DFT results

Compound; Functional; Remark; d_min(adatom–Ta) at the lowest-energy adsorption site [Å]; Adsorption height at the most stable site, measured from the clean surface's topmost atom [Å]; Bader charge in the ground-state adsorption site [e]; Magnitude of the adatom's Hirshfeld magnetic moment (spin only) at the lowest-energy site [Bohr magnetons]
a single Co adatom on Ta(110) with Mg in a quarter of its top layer; r²SCAN+rVV10; "functionals disagree on its spin; the added element's arrangement is assumed"; 2.44; 1.07; -0.87; 1.45